Calculated properties

1. hexagonal InBN$_2$ (space group #187): rev-vdW-DF2 density of states within about 0.4 eV of the Fermi level 0.306 states/eV per atom
2. pyrite-type IrS$_2$: rev-vdW-DF2 density of states within about 0.4 eV of the Fermi level 0.666 states/eV per atom
3. trigonal TaWSe$_2$Te$_2$ (space group #156), (0001) biaxial strain, ε = +1.5%: PBE (remark: doubtful) density of states within about 0.4 eV of the Fermi level 0.439 states/eV per atom
4. monoclinic ordered Zr$_{0.5}$Ti$_{0.5}$SnTe$_4$ (space group #10), (100) biaxial strain, ε = +0.8%: PBE+D3(BJ) density of states within about 0.4 eV of the Fermi level 0.555 states/eV per atom, energy relative to the unstrained cell 0.521 meV/atom, mean in-plane stress, positive in tension 0.461 GPa
5. orthorhombic Nb$_3$MoRu$_5$Co$_3$ (space group #25), under uniaxial strain of +2% in the [001] direction, other dimensions fixed: revTPSS density of states within about 0.4 eV of the Fermi level 1.045 states/eV per atom, energy relative to the unstrained cell 6.227 meV/atom, uniaxial stress, positive in tension 7.223 GPa
6. hexagonal SrW$_6$O$_{18}$ (space group #191): LDA density of states within about 0.4 eV of the Fermi level 0.174 states/eV per atom
7. trigonal MoTaS$_2$Se$_2$ (space group #156): PBE+D3(BJ) density of states within about 0.4 eV of the Fermi level 0.342 states/eV per atom
8. orthorhombic HfGe$_2$TaO$_8$ (space group #21): LAK density of states within about 0.4 eV of the Fermi level 0.165 states/eV per atom
9. TiMo2ReS8 (space group P3m1), on the lattice of ZrMo2ReS8: PBE+D3(BJ) (remark: doubtful) density of states within about 0.4 eV of the Fermi level 0.291 states/eV per atom, spin polarisation near the Fermi level 11.81 %
10. cubic CoSe2 (space group Pa-3), +2% uniaxial strain along [111], other dimensions held: PBE density of states within about 0.4 eV of the Fermi level 0.730 states/eV per atom, energy relative to the unstrained cell 3.763 meV/atom, uniaxial stress, positive in tension 3.425 GPa
11. orthorhombic W$_5$GeSi$_2$ (space group #46), (100) biaxial strain, ε = +2.4%: PBEsol (remark: doubtful: the average over energy may be far from the value at the Fermi level itself, and can even change the other way) density of states within about 0.4 eV of the Fermi level 0.564 states/eV per atom
12. monoclinic TiZr$_2$TaSe$_8$ (space group #12), (100) biaxial strain, ε = +1.5%: GFN1-xTB (tight binding) (remark: doubtful: it relaxed to a cell whose proportions differ from the given one's by over 8%) density of states within about 0.4 eV of the Fermi level 0.766 states/eV per atom, energy relative to the unstrained cell 3.165 meV/atom, mean in-plane stress, positive in tension 1.438 GPa
13. Pt2GeSi (space group Pmc21), +1.5% uniaxial strain along [010]: PBE density of states within about 0.4 eV of the Fermi level 0.257 states/eV per atom
14. pyrite-type PtBi2 (space group Pa-3): r2SCAN density of states within about 0.4 eV of the Fermi level 0.314 states/eV per atom
15. monoclinic ScTi$_4$TaGa$_8$ (space group #12), uniaxial [001] strain of -3%: WC density of states within about 0.4 eV of the Fermi level 0.669 states/eV per atom
16. orthorhombic RuWO$_5$ (space group #51): r2SCAN (remark: doubtful) density of states within about 0.4 eV of the Fermi level 0.203 states/eV per atom